Simulation summary

transition-state theory on r²SCAN+rVV10 predicts that one CO2 molecule in regular-density glassy SiO2 (structure created by bond switching) (at one supercell's bottleneck, ringed by 7 Si and 7 O atoms and centred 2.04 Å from the nearest atom of the empty host, with a closest C–O contact of 2.38 Å) (remark: not checked against measurements; the glass is a bond-switching model; may hold only below about 10^4 Pa; uncertain by an order of magnitude or more; a real film may be far more permeable) has a cell-specific log10 permeability (mol/(m s Pa), dilute gas, T = 25 °C) of -31.8.